Computed values

freestanding HfO2 membrane with (111) faces and 5 cation layers, derived from the centrosymmetric Pbcn polymorph, 1 adsorbed HF per face per 48 Å² surface unit cell, indices based on a 4.9 × 5.7 × 5.2 Å unit cell by r2SCAN on r2SCAN+rVV10 geometries (remark: not checked against measurements; the bare film is only metastable; it may have no barrier to the lower form; only metastable) -> binding energy per adsorbed HF relative to the pristine film (negative for favorable binding) -2.614 eV
freestanding Hf0.5Zr0.5O2 membrane with (111) faces and 5 cation layers, derived from the centrosymmetric Pbcn polymorph, indexed with a = 4.9 Å, b = 5.7 Å, c = 5.2 Å, alternating Hf/Zr layers, coverage of 2 H2O per 48 Å² surface cell on each side by LDA on r2SCAN+rVV10 geometries (remark: the same calculation in r2SCAN+rVV10 missed its lab check; the bare film is only metastable; it may have no barrier to the lower form; only metastable) -> binding energy per adsorbed H2O relative to the pristine film (negative for favorable binding) -2.143 eV
a free-standing (101) film of 6 cation layers cut from polar orthorhombic (Pca21) ZrO2, polar axis c, with 1 × (OH⁻ added on the positive face and H⁺ added on the negative face) per 37 Å² cell by HSE06 on r2SCAN+rVV10 geometries (remark: not checked against measurements; the bare film is only metastable) -> E(products) − E(reactants) per pair of charges put on the faces when the bare slab takes up H2O -2.469 eV